Simulation summary

HSE06 hybrid DFT predicts that tetragonal BePd2 (space group I4/mmm) has a calculated E_g of 0.0 eV.
r2SCAN meta-GGA predicts that orthorhombic CsRb4I5 (space group Immm) has a calculated E_g of 4.4 eV.